With DFT-r2SCAN, we obtain for Fe5Co6In (space group Immm) a V/N of 12.0 Å³ per atom. Calculations on Co2HfSi2 (space group I4/mmm) (+3% uniaxial strain along [110], other dimensions held) with DFT-HSE06 yield a DOS within ~0.2 eV of E_F of 0.295 states/eV per atom. With HSEsol, we obtain for hexagonal Re3Se2Te4 (space group P-6m2) a largest atomic spin magnetic moment of 1.084 μ_B. Calculations on cubic VCd12 (space group Im-3) with DFT-PBEsol yield a theoretical E_gap of 0.00 eV. With PET-OMat-S (machine-learned potential), we obtain for tetragonal ordered Zr0.5Ti0.5PdSi (space group I-4) a V/N of 18.5 Å³ per atom. With DFT-PBEsol, we obtain for trigonal KZnCoH6 (space group P312) a C13 of 17.16 GPa, a C33 of 51.64 GPa, a C44 of 10.28 GPa, a ν_H of 0.301, a longitudinal sound speed in the polycrystalline material of 4.691 km/s and a transverse acoustic velocity v_T in polycrystalline form of 2.502 km/s. Calculations on trigonal BaTiS3 (space group P3m1) with LAK yield an electron effective mass of 1.22 m_0. With PBEsol+DMFT, we obtain for tetragonal CoNi4Ag3 (space group P4mm) a theoretical E_gap of 0.00 eV. Calculations on rhombohedral PdAuSn6 (space group R-3) with DFT-PBEsol yield a theoretical density of 8.687 g/cc, a mean nearest-neighbor separation of 2.679 angstrom, a unit cell dimension a of 6.569 angstrom, a cell length c of 15.58 angstrom and an average distance from the Au site to its 6 nearest neighbors of 2.779 angstrom. Calculations on TiCo (space group Pm-3m) (-3.6% uniaxial strain along [111], other dimensions held) with LDA (VWN) (remark: doubtful) yield a largest atomic spin magnetic moment of 0.000 μ_B. Calculations on cubic SrNi3O4 (space group Pm-3n) with CHGNet 0.3.0 (machine-learned potential) (remark: without LO-TO splitting) yield a top zone-centre optical mode of 487 cm⁻¹. With DFT-HSE06, we obtain for wurtzite InSb (+2.4% [0001] uniaxial strain) a theoretical E_gap of 0.19 eV. As measured, unstrained InSb (ZnS type, F-43m) has a band gap of 0.17 eV (298 K).